Relaxed structures from a DFT study of SiMe3(NMe2) adsorbed on bare Au(111)

They can include metastable forms and reference structures, such as a clean host or a free molecule. Learned potentials proposed many of the starting structures, and made any amorphous part.

A slab (Au64C5H15NSi), relaxed in r2SCAN+rVV10 with the first 32 atoms held:
86
Lattice="11.5975 0 0 -5.7987 10.0437 0 0 0 28" pbc="T T F"
Au 0 1.674 5
Au 2.899 1.674 5
Au 5.799 1.674 5
Au 8.698 1.674 5
Au -1.45 4.185 5
Au 1.45 4.185 5
Au 4.349 4.185 5
Au 7.248 4.185 5
Au -2.899 6.696 5
Au 0 6.696 5
Au 2.899 6.696 5
Au 5.799 6.696 5
Au -4.349 9.207 5
Au -1.45 9.207 5
Au 1.45 9.207 5
Au 4.349 9.207 5
Au 1.45 0.837 7.367
Au 4.349 0.837 7.367
Au 7.248 0.837 7.367
Au 10.148 0.837 7.367
Au 0 3.348 7.367
Au 2.899 3.348 7.367
Au 5.799 3.348 7.367
Au 8.698 3.348 7.367
Au -1.45 5.859 7.367
Au 1.45 5.859 7.367
Au 4.349 5.859 7.367
Au 7.248 5.859 7.367
Au -2.899 8.37 7.367
Au 0 8.37 7.367
Au 2.899 8.37 7.367
Au 5.799 8.37 7.367
Au 5.745 0.032 9.706
Au 8.642 0.035 9.716
Au 11.54 0.028 9.71
Au 2.84 0.055 9.749
Au 7.191 2.547 9.708
Au 10.092 2.546 9.706
Au -0.059 5.05 9.707
Au 2.846 5.058 9.708
Au 5.744 5.05 9.711
Au 8.638 5.056 9.713
Au -1.51 7.562 9.705
Au 1.394 7.566 9.716
Au 4.294 7.565 9.717
Au 7.196 7.565 9.711
Au 1.413 2.53 9.75
Au 4.272 2.534 9.752
Au -0.107 1.72 12.075
Au 5.734 1.714 12.073
Au 8.615 1.723 12.106
Au -1.541 4.235 12.093
Au 7.165 4.233 12.104
Au 1.37 4.258 12.067
Au 4.271 4.251 12.087
Au -2.982 6.739 12.104
Au -0.083 6.742 12.1
Au 5.719 6.744 12.105
Au 2.819 6.752 12.109
Au -4.438 9.239 12.089
Au -1.516 9.236 12.062
Au 4.262 9.25 12.104
Au 1.374 9.252 12.106
Au 2.788 1.73 12.258
H 0.491 3.711 14.433
H 0.202 0.517 14.525
H 5.083 2.194 14.539
H -1.431 9.993 14.54
N 3.099 1.59 14.919
H -3.108 9.558 14.894
H 3.99 3.508 14.977
C 3.498 0.198 15.161
C 4.244 2.468 15.189
H 1.866 4.462 15.25
C 1.057 3.739 15.37
C 0.332 0.753 15.587
Si 1.646 2.043 15.858
H -0.629 1.125 15.953
H 0.383 4.125 16.14
H -5.25 9.864 16.112
H 3.783 0.029 16.21
H 4.586 2.384 16.231
C 2.104 2.081 17.676
H 2.787 2.899 17.912
H 2.562 1.149 18.013
H 1.2 2.231 18.272

A slab (Au64C5H15NSi), relaxed in r2SCAN+rVV10 with the first 32 atoms held:
86
Lattice="11.5975 0 0 -5.7987 10.0437 0 0 0 28" pbc="T T F"
Au 0 1.674 5
Au 2.899 1.674 5
Au 5.799 1.674 5
Au 8.698 1.674 5
Au -1.45 4.185 5
Au 1.45 4.185 5
Au 4.349 4.185 5
Au 7.248 4.185 5
Au -2.899 6.696 5
Au 0 6.696 5
Au 2.899 6.696 5
Au 5.799 6.696 5
Au -4.349 9.207 5
Au -1.45 9.207 5
Au 1.45 9.207 5
Au 4.349 9.207 5
Au 1.45 0.837 7.367
Au 4.349 0.837 7.367
Au 7.248 0.837 7.367
Au 10.148 0.837 7.367
Au 0 3.348 7.367
Au 2.899 3.348 7.367
Au 5.799 3.348 7.367
Au 8.698 3.348 7.367
Au -1.45 5.859 7.367
Au 1.45 5.859 7.367
Au 4.349 5.859 7.367
Au 7.248 5.859 7.367
Au -2.899 8.37 7.367
Au 0 8.37 7.367
Au 2.899 8.37 7.367
Au 5.799 8.37 7.367
Au 2.839 0.032 9.707
Au 5.745 0.035 9.711
Au 8.643 0.03 9.711
Au 11.538 0.035 9.714
Au 1.388 2.543 9.709
Au 4.29 2.543 9.716
Au 7.193 2.543 9.717
Au 10.095 2.544 9.711
Au 2.844 5.053 9.707
Au 5.741 5.055 9.717
Au 8.639 5.051 9.708
Au -1.487 7.554 9.747
Au 1.372 7.558 9.748
Au 4.292 7.571 9.706
Au 7.193 7.57 9.707
Au -0.059 5.077 9.751
Au -0.084 1.723 12.104
Au 2.813 1.723 12.106
Au 5.716 1.729 12.102
Au 8.615 1.72 12.105
Au -1.546 4.221 12.086
Au 1.381 4.223 12.075
Au 4.27 4.229 12.107
Au 7.158 4.227 12.108
Au -3.005 6.732 12.069
Au 2.838 6.74 12.065
Au 5.715 6.745 12.102
Au -4.441 9.261 12.099
Au -1.548 9.274 12.07
Au 1.377 9.268 12.092
Au 4.269 9.257 12.105
Au -0.105 6.766 12.255
H -2.944 7.29 14.429
H 2.216 6.282 14.544
H -0.682 9.609 14.452
H 0.636 4.544 14.556
H -1.059 4.839 14.947
N 0.165 6.562 14.941
H 1.764 7.946 14.933
C -0.036 5.131 15.192
C 1.572 6.901 15.181
C -2.71 7.134 15.49
C -0.608 9.381 15.521
H -2.949 6.096 15.734
Si -0.951 7.59 15.884
H 0.382 9.7 15.857
H -1.347 10.003 16.035
H -3.388 7.774 16.062
H 0.176 4.865 16.238
H 1.865 6.717 16.226
C -0.656 7.284 17.71
H -0.859 6.25 17.999
H 0.365 7.526 18.015
H -1.327 7.92 18.294

A slab (Au64C5H15NSi), relaxed in r2SCAN+rVV10 with the first 32 atoms held:
86
Lattice="11.5975 0 0 -5.7987 10.0437 0 0 0 28" pbc="T T F"
Au 0 1.674 5
Au 2.899 1.674 5
Au 5.799 1.674 5
Au 8.698 1.674 5
Au -1.45 4.185 5
Au 1.45 4.185 5
Au 4.349 4.185 5
Au 7.248 4.185 5
Au -2.899 6.696 5
Au 0 6.696 5
Au 2.899 6.696 5
Au 5.799 6.696 5
Au -4.349 9.207 5
Au -1.45 9.207 5
Au 1.45 9.207 5
Au 4.349 9.207 5
Au 1.45 0.837 7.367
Au 4.349 0.837 7.367
Au 7.248 0.837 7.367
Au 10.148 0.837 7.367
Au 0 3.348 7.367
Au 2.899 3.348 7.367
Au 5.799 3.348 7.367
Au 8.698 3.348 7.367
Au -1.45 5.859 7.367
Au 1.45 5.859 7.367
Au 4.349 5.859 7.367
Au 7.248 5.859 7.367
Au -2.899 8.37 7.367
Au 0 8.37 7.367
Au 2.899 8.37 7.367
Au 5.799 8.37 7.367
Au 2.86 0.019 9.749
Au 5.722 0.022 9.749
Au 8.641 0.035 9.711
Au 11.542 0.035 9.71
Au 1.388 2.541 9.706
Au 4.294 2.547 9.708
Au 7.195 2.539 9.71
Au 10.09 2.542 9.714
Au -0.06 5.053 9.705
Au 2.841 5.057 9.715
Au 5.744 5.058 9.716
Au 8.646 5.053 9.708
Au -1.509 7.588 9.747
Au 1.395 7.567 9.71
Au 4.292 7.569 9.717
Au 7.189 7.566 9.712
Au -0.09 1.722 12.104
Au 2.805 1.74 12.06
Au 5.723 1.74 12.079
Au 8.62 1.722 12.105
Au -1.532 4.225 12.103
Au 1.365 4.234 12.1
Au 4.266 4.246 12.099
Au 7.165 4.233 12.099
Au -2.991 6.726 12.072
Au -0.075 6.726 12.067
Au 2.819 6.745 12.107
Au 5.712 6.746 12.108
Au -4.452 9.255 12.093
Au 1.384 9.254 12.087
Au 4.266 9.256 12.11
Au -1.538 9.281 12.252
H 6.239 1.315 14.54
H 3.158 2.114 14.473
H -0.359 7.225 14.547
H -2.717 7.27 14.549
H 0.592 8.675 14.882
N -1.504 8.953 14.929
H -3.606 8.725 15.003
H 1.986 0.998 15.179
C -0.311 8.132 15.163
C -2.701 8.15 15.204
C 2.916 1.536 15.374
C 5.974 1.262 15.603
Si 4.33 0.43 15.867
H 5.93 2.29 15.974
H 6.79 0.754 16.123
H 2.72 2.258 16.172
H -2.723 7.793 16.244
H -0.229 7.814 16.213
C 4.14 0.01 17.685
H -2.655 9.671 17.917
H -0.927 9.318 18.024
H 4.288 0.914 18.282

A slab (Au64C5H15NSi), relaxed in r2SCAN+rVV10 with the first 32 atoms held:
86
Lattice="11.5975 0 0 -5.7987 10.0437 0 0 0 28" pbc="T T F"
Au 0 1.674 5
Au 2.899 1.674 5
Au 5.799 1.674 5
Au 8.698 1.674 5
Au -1.45 4.185 5
Au 1.45 4.185 5
Au 4.349 4.185 5
Au 7.248 4.185 5
Au -2.899 6.696 5
Au 0 6.696 5
Au 2.899 6.696 5
Au 5.799 6.696 5
Au -4.349 9.207 5
Au -1.45 9.207 5
Au 1.45 9.207 5
Au 4.349 9.207 5
Au 1.45 0.837 7.367
Au 4.349 0.837 7.367
Au 7.248 0.837 7.367
Au 10.148 0.837 7.367
Au 0 3.348 7.367
Au 2.899 3.348 7.367
Au 5.799 3.348 7.367
Au 8.698 3.348 7.367
Au -1.45 5.859 7.367
Au 1.45 5.859 7.367
Au 4.349 5.859 7.367
Au 7.248 5.859 7.367
Au -2.899 8.37 7.367
Au 0 8.37 7.367
Au 2.899 8.37 7.367
Au 5.799 8.37 7.367
Au 2.862 0.021 9.748
Au 8.641 0.038 9.708
Au 11.542 0.036 9.707
Au 1.39 2.542 9.706
Au 4.296 2.549 9.707
Au 7.194 2.541 9.712
Au 10.088 2.546 9.713
Au -0.061 5.054 9.706
Au 2.843 5.056 9.716
Au 5.744 5.056 9.717
Au 8.645 5.056 9.711
Au -1.509 7.589 9.749
Au 1.396 7.566 9.706
Au 4.293 7.568 9.717
Au 7.191 7.563 9.71
Au 5.722 0.025 9.752
Au -0.092 1.727 12.094
Au 5.722 1.742 12.09
Au 8.615 1.725 12.104
Au 2.818 1.75 12.062
Au -1.532 4.231 12.103
Au 1.366 4.236 12.1
Au 4.269 4.244 12.108
Au 7.169 4.235 12.105
Au -2.99 6.732 12.09
Au -0.066 6.73 12.064
Au 2.824 6.743 12.106
Au 5.712 6.742 12.105
Au 1.386 9.249 12.073
Au -4.456 9.256 12.076
Au 4.266 9.258 12.106
Au -1.562 9.269 12.255
H 2.043 1.368 14.447
H -0.115 7.396 14.544
H -4.233 8.259 14.533
H 0.756 9.589 14.538
H -1.817 7.08 14.898
N -1.264 9.122 14.922
H 5.556 0.93 14.983
H 3.503 2.023 15.198
C -0.965 7.705 15.165
C -0.061 9.918 15.192
C 2.645 1.366 15.362
C -4.084 8.485 15.594
Si -2.681 9.679 15.859
H -5.015 8.925 15.963
H 2.032 1.817 16.149
H -3.933 7.538 16.118
H -0.692 7.518 16.215
H 0.277 9.807 16.232
C -2.22 9.697 17.676
H 4.315 0.426 17.907
H -1.823 8.738 18.018
H -3.112 9.91 18.272

A slab (Au64C5H15NSi), relaxed in rev-vdW-DF2 with the first 32 atoms held:
86
Lattice="11.688 0 0 -5.844 10.1221 0 0 0 28.2184" pbc="T T F"
Au 0 1.687 5.039
Au 2.922 1.687 5.039
Au 5.844 1.687 5.039
Au 8.766 1.687 5.039
Au -1.461 4.218 5.039
Au 1.461 4.218 5.039
Au 4.383 4.218 5.039
Au 7.305 4.218 5.039
Au -2.922 6.748 5.039
Au 0 6.748 5.039
Au 2.922 6.748 5.039
Au 5.844 6.748 5.039
Au -4.383 9.279 5.039
Au -1.461 9.279 5.039
Au 1.461 9.279 5.039
Au 4.383 9.279 5.039
Au 1.461 0.844 7.425
Au 4.383 0.844 7.425
Au 7.304 0.844 7.425
Au 10.227 0.844 7.425
Au 0 3.374 7.425
Au 2.922 3.374 7.425
Au 5.844 3.374 7.425
Au 8.766 3.374 7.425
Au -1.461 5.905 7.425
Au 1.461 5.905 7.425
Au 4.383 5.905 7.425
Au 7.304 5.905 7.425
Au -2.922 8.435 7.425
Au 0 8.435 7.425
Au 2.922 8.435 7.425
Au 5.844 8.435 7.425
Au 2.884 0.022 9.819
Au 5.768 0.024 9.824
Au 8.708 0.037 9.784
Au 11.633 0.036 9.784
Au 1.402 2.561 9.783
Au 4.33 2.565 9.786
Au 7.25 2.56 9.788
Au 10.168 2.564 9.79
Au -0.061 5.093 9.784
Au 2.865 5.093 9.792
Au 5.79 5.093 9.792
Au 8.713 5.094 9.788
Au -1.52 7.646 9.824
Au 1.407 7.623 9.783
Au 4.327 7.625 9.792
Au 7.248 7.621 9.786
Au -0.089 1.739 12.193
Au 5.769 1.745 12.185
Au 8.685 1.735 12.197
Au 2.832 1.752 12.163
Au -1.543 4.264 12.197
Au 1.378 4.266 12.194
Au 4.304 4.271 12.196
Au 7.225 4.263 12.198
Au -3.012 6.785 12.183
Au -0.068 6.786 12.166
Au 2.846 6.792 12.198
Au 5.759 6.791 12.198
Au -4.483 9.322 12.166
Au 1.396 9.318 12.164
Au 4.301 9.327 12.194
Au -1.566 9.342 12.346
H 3.095 1.859 14.602
H -4.428 9.226 14.616
H -0.48 7.241 14.679
H 0.802 9.25 14.676
H -2.199 7.249 15.132
N -1.263 9.155 15.136
H 5.92 0.681 15.15
C -1.223 7.703 15.356
C 0.073 9.724 15.359
C 3.288 1.681 15.676
C -4.201 9.189 15.698
H 4.232 2.185 15.932
H -4.26 8.137 16.016
Si -2.551 9.978 16.08
H 2.48 2.179 16.238
H -5.002 9.741 16.216
H -0.931 7.447 16.394
H 0.43 9.552 16.395
C -2.183 9.765 17.916
H 4.621 0.099 18.202
H -2.159 8.706 18.215
H 2.874 0.134 18.509

A slab (Au64C5H15NSi), relaxed in vdW-DF2 with the first 32 atoms held:
86
Lattice="12.3119 0 0 -6.1559 10.6624 0 0 0 29.7248" pbc="T T F"
Au 0 1.777 5.308
Au 3.078 1.777 5.308
Au 6.156 1.777 5.308
Au 9.234 1.777 5.308
Au -1.539 4.443 5.308
Au 1.539 4.443 5.308
Au 4.617 4.443 5.308
Au 7.694 4.443 5.308
Au -3.078 7.109 5.308
Au 0 7.109 5.308
Au 3.078 7.109 5.308
Au 6.156 7.109 5.308
Au -4.617 9.774 5.308
Au -1.539 9.774 5.308
Au 1.539 9.774 5.308
Au 4.617 9.774 5.308
Au 1.539 0.889 7.821
Au 4.617 0.889 7.821
Au 7.694 0.889 7.821
Au 10.773 0.889 7.821
Au 0 3.554 7.821
Au 3.078 3.554 7.821
Au 6.156 3.554 7.821
Au 9.234 3.554 7.821
Au -1.539 6.22 7.821
Au 1.539 6.22 7.821
Au 4.617 6.22 7.821
Au 7.694 6.22 7.821
Au -3.078 8.886 7.821
Au 0 8.886 7.821
Au 3.078 8.886 7.821
Au 6.156 8.886 7.821
Au 3.037 0.025 10.337
Au 6.074 0.029 10.346
Au 9.171 0.042 10.302
Au 12.245 0.045 10.297
Au 1.468 2.704 10.296
Au 4.562 2.708 10.302
Au 7.639 2.699 10.307
Au 10.707 2.706 10.314
Au -0.067 5.369 10.302
Au 3.016 5.369 10.312
Au 6.099 5.367 10.313
Au 9.179 5.368 10.308
Au 1.481 8.032 10.299
Au 4.555 8.034 10.312
Au 7.633 8.027 10.303
Au -1.603 8.056 10.347
Au 6.075 1.848 12.848
Au 2.964 1.873 12.808
Au -0.077 7.159 12.827
Au -4.751 9.83 12.811
Au 1.462 9.82 12.825
Au -0.111 1.845 12.874
Au 9.142 1.835 12.877
Au -1.633 4.501 12.877
Au 1.443 4.506 12.872
Au 4.528 4.511 12.868
Au 7.605 4.5 12.872
Au -3.175 7.153 12.851
Au 2.991 7.162 12.876
Au 6.057 7.158 12.87
Au 4.519 9.831 12.872
Au -1.687 9.868 13
H 3.286 1.791 15.456
H -0.512 7.794 15.548
H -4.512 9.675 15.465
H 0.708 9.856 15.545
H 6.104 0.706 16.048
H -2.204 7.731 16.047
N -1.339 9.675 16.081
C -1.243 8.204 16.253
C -0.003 10.299 16.252
C 3.425 1.639 16.532
C -4.309 9.627 16.54
H 4.332 2.174 16.828
H -4.337 8.576 16.838
H 2.581 2.115 17.041
Si -2.68 10.47 16.976
H -5.133 10.136 17.051
H -0.919 7.926 17.268
H 0.398 10.146 17.266
C -2.377 10.3 18.844
H 4.716 0.113 19.148
H -2.336 9.252 19.155
H 2.971 0.115 19.405
